A Bi-for-Se substitution (site 3 of 6) in In5Ga3Te2Se6 (P1) (1 out of 12) was studied in r2SCAN+D4, where its substitution energy equals 2.2 eV. Ti substituting for Sc (12-fold site) in Sc6RhAs2 (P31m) (1 in 18) was studied in AM05 (remark: doubtful: it includes the strain energy of another functional's geometry), where its substitution energy equals 0.2 eV. B substituting for Si in orthorhombic MgSiN2 (Pna21) (1 in 8) was studied in PBEsol, where its substitution energy equals 3.6 eV. Al substituting for Sn (next to 3 Si and 1 Sn) in Sn5Ge7Si4 (P3m1) (1 in 15) was studied in r2SCAN (remark: doubtful), where its substitution energy equals -0.2 eV. A Pb-for-Si substitution (4-fold site) in La2TiRh4Si3 (C222) (1 out of 9) was studied in HSE06, where its substitution energy equals 1.5 eV. A Mg-for-Ag substitution in AgTaS3 (Cmcm) (1 out of 6) was studied in PBEsol, where its substitution energy equals -1.7 eV. Within r2SCAN+D3(BJ), a Sc-for-Ti substitution in Ag2Cu2TiS4 (I-42m) (1 out of 4) is found to have a substitution energy of 0.4 eV. An Ag-for-Zn substitution in Y2Pd4ZnSi3 (P-4m2) (1 out of 4) was studied in PBEsol, where its substitution energy equals 1.0 eV. Within MACE-MPA-0 (machine-learned potential), a Hf-for-Nb substitution in NbTe5 (Cmcm) (1 out of 6) (remark: doubtful: it includes the strain energy of another functional's geometry) is found to have a substitution energy of -1.1 eV. Within HSE06, a Sb-for-As substitution in LiRaAgAs2 (I-4m2) (1 out of 10) is found to have a substitution energy of 0.2 eV. Within r2SCAN+SOC, a Zn substitutional (site 2 of 2) in 4H-Ag (P63/mmc) (1 out of 36) (remark: doubtful) is found to have a substitution energy of -0.2 eV. A Cu-for-Mn substitution in RbMnI3 (P63/mmc) (1 out of 6) was studied in r2SCAN, where its substitution energy equals 2.4 eV. A Sn-for-Nb substitution in Ba2FeNbO6 (Fm-3m) (1 out of 4) was studied in r2SCAN (remark: not the ground state), where its substitution energy equals 5.8 eV. Within optB88-vdW, Bi substituting for Si (next to 3 Pt and 6 Zr) in ZrPtSi (P31m) (1 in 9) (remark: doubtful: it includes the strain energy of another functional's geometry) is found to have a substitution energy of 2.6 eV. Within SevenNet-0 (machine-learned potential), a Te-for-Sb substitution (site 1 of 3) in Al8P2As3Sb3 (Cm) (1 out of 12) is found to have a substitution energy of -0.3 eV. Within AM05, a Pd-for-Cu substitution (site 1 of 2) in Cu6ZnGa (P-6m2) (1 out of 18) (remark: doubtful: it includes the strain energy of another functional's geometry) is found to have a substitution energy of -0.6 eV. Within AM05, a Cd-for-Zn substitution (next to 3 Hf, 8 Ni and 3 Zn) in HfNi3Zn2 (P-3m1) (1 out of 12) (remark: doubtful: it includes the strain energy of another functional's geometry) is found to have a substitution energy of 0.7 eV. Within r2SCAN, Al substituting for Fe in Ba3CaFe2O9 (P-3m1) (1 in 4) (remark: doubtful) is found to have a substitution energy of -1.7 eV. A Ge-for-In substitution in YScInN3 (Pmmn) (1 out of 8) was studied in HSE06 (remark: doubtful: it includes the strain energy of another functional's geometry), where its substitution energy equals 1.8 eV. Within r2SCAN+rVV10+SOC, a Cd-for-Y substitution in SrYCuS3 (Cmcm) (1 out of 6) is found to have a substitution energy of 5.5 eV. An O-for-N substitution in Ca3GaN (Pm-3m) (1 out of 7) was studied in LDA, where its substitution energy equals -3.9 eV. An O-for-S substitution (site 2 of 3) in Sr2Hf3S8 (C2/m) (1 out of 16) was studied in PBEsol, where its substitution energy equals -2.4 eV. A Si-for-Al substitution (next to 1 As, 1 Ga and 2 P) in Ga5Al3P5As3 (P1) (1 out of 6) was studied in r2SCAN, where its substitution energy equals 1.4 eV. In substituting for Zn (8-fold site) in BaMg6Zn4 (P-6m2) (1 in 12) was studied in rVV10 (remark: doubtful: it includes the strain energy of another functional's geometry), where its substitution energy equals -0.1 eV.